| compound | space group | system | functional | remark | result |
|---|---|---|---|---|---|
| KO3S2 | Cc, No. 9 | vacancy on the S sublattice (V_S), on the 4a site, fractional coordinates 0.38, 0.14, 0.84 | r²SCAN with HSE06 band edges | further charges may be stable | transition level above valence band (0/-1) 3.65 eV; transition level below conduction band (0/-1) 1.47 eV; transition level above valence band (-1/-2) 3.79 eV; transition level below conduction band (-1/-2) 1.32 eV |
| CuTiCoS4 | Fd-3m | random alloy | r2SCAN meta-GGA | - | mixing energy 13.7 meV/atom; interaction parameter 0.192 eV per shared site; net spin moment 0.00 μB/atom; density 4.31 g/cm³; volume above Vegard's law 0.8 % |
| As2Se3 | P-3m1 | - | r²SCAN+rVV10 | - | layer electron affinity 4.59 eV; layer thickness between outermost nuclei 6.42 Å; layer strain when freed 0.0 %; layer spacing in the crystal 9.51 Å; shortest contact between layers 3.78 Å |
| BCaNPd | P4/nmm, No. 129 | - | r2SCAN meta-GGA | - | energy of formation -1.0 eV per atom |
| ordered Ca2Ge0.5Si0.5 | R-3m, No. 166 | (01-12)-oriented surface, terminated by 2 Ca over GeSi | r2SCAN meta-GGA | - | tensile surface stress averaged over directions 1.2 N/m |
| GaSb | - | Sn hopping between interstitial positions, +2 charge state | r2SCAN meta-GGA | - | migration barrier (in all three dimensions) 1.44 eV |
| monoclinic AlNbO4 | - | Mg incorporated on the Al sublattice (Mg_Al) | r²SCAN with HSE06 band edges | - | transition level above valence band (0/-1) 1.03 eV; transition level below conduction band (0/-1) 4.09 eV |
| KBi2CuS4 | Cmc21 | (110) surface, ending in S over K | r2SCAN meta-GGA | - | surface energy 0.4 J/m² |
| P6Sb4Se18 | P21/c, No. 14 | F incorporated on the Se sublattice (F_Se), crystallographic site 4e at (0.16, 0.65, 0.11), synthesis conditions most favoring the defect | r²SCAN+rVV10 with HSE06 band edges | - | formation energy with Fermi level in mid gap 0.71 eV |
| Mg3N4W | Pmn21, No. 31 | Li incorporated on the Mg sublattice (Li_Mg), on the 2a site, fractional coordinates 0, 0.16, 0 | r²SCAN with HSE06 band edges | further charges may be stable | unpaired electrons (charge 0) 1; unpaired electrons (charge -1) 0.00 |
| O5SiW | C2/c, No. 15 | (110)-oriented surface, terminated by Si over 2 O | r2SCAN meta-GGA | - | filled surface states above valence top 0.19 eV; tensile surface stress averaged over directions -3.1 N/m |
| O16Sn7Ti | Immm, No. 71 | migration of the O vacancy, ion charge: -2, path: the easiest that leads in all three directions | r²SCAN on a learned potential's paths | - | migration barrier in all three directions 1.74 eV |
| Ag4P2S7 | C2/c, No. 15 | Cl incorporated on the S sublattice (Cl_S), Wyckoff position 8f (0.0, 0.37, 0.6), at the chemical potential limit most favorable to the defect | r²SCAN with HSE06 band edges | - | formation energy with Fermi level at valence band top (charge +1) -0.14 eV; formation energy with Fermi level at valence band top (charge 0) 1.55 eV; formation energy with Fermi level at valence band top (charge -1) 2.92 eV |
| Co4NiS8V | R3m, No. 160 | neutral vacancy on the Ni sublattice (v_Ni), nickel chemical potential at its upper limit | r2SCAN meta-GGA | - | unrelaxed formation energy 0.87 eV; change of net moment 0.0 μB |
| Pt3RhSe8 | R-3m, No. 166 | - | r²SCAN+rVV10 | - | theoretical band gap with spin-orbit coupling 0.00 eV |
| N6Sr | Fddd, No. 70 | (001)-oriented surface, terminated by a half layer of N over Sr | r2SCAN meta-GGA | - | filled surface states above valence top 0.86 eV; tensile surface stress averaged over directions -0.3 N/m |
| HoMgSn | I4/mmm, No. 139 | (110)-oriented surface, terminated by HoSn over Mg | r2SCAN meta-GGA | - | work function 4.2 eV |
| Si2ON2 | Cmc21 | neutral O vacancy, O-rich | r2SCAN meta-GGA | - | defect formation energy 5.9 eV |
| La3S4Y | C2/m, No. 12 | migration of the S vacancy, path: the easiest | r²SCAN on a learned potential's paths | - | migration barrier 2.52 eV |
| Ca2Ti3O8 | C2/m | Ti on Ca's site | r²SCAN with HSE06 band edges | further charges may be stable | transition level above valence band (+3/+2) 0.83 eV; transition level below conduction band (+3/+2) 3.59 eV; transition level above valence band (+2/+1) 3.62 eV; transition level below conduction band (+2/+1) 0.80 eV |
| Li2O7W2 | P-1, No. 2 | N incorporated on the O sublattice (N_O), most favourable growth environment for this defect, position 2i, (x, y, z) = (0.05, 0.11, 0.63) | r²SCAN with HSE06 band edges | - | formation energy with Fermi level at valence band top (charge +3) -0.17 eV; formation energy with Fermi level at valence band top (charge +2) 0.40 eV; formation energy with Fermi level at valence band top (charge +1) 1.73 eV; formation energy with Fermi level at valence band top (charge 0) 3.29 eV; formation energy with Fermi level at valence band top (charge -1) 5.63 eV |
| ordered Sn0.125Ge0.875 | P-43m, No. 215 | (100)-oriented surface, terminated by a half layer of SnGe over 2 Ge | r2SCAN meta-GGA | - | outer atoms move out from slab middle (Sn) -0.57 Å; outer atoms move out from slab middle (Ge) -0.03 Å |
| antifluorite Na2S | - | Ca incorporated on the Na sublattice (Ca_Na) | r²SCAN with HSE06 band edges | - | transition level above valence band (+1/0) 3.42 eV; transition level below conduction band (+1/0) 0.11 eV |
| Al2Ge2Y | P-3m1, No. 164 | (10-10)-oriented surface, terminated by a half layer of Y over AlGe | r2SCAN meta-GGA | - | surface energy 1.1 J/m² |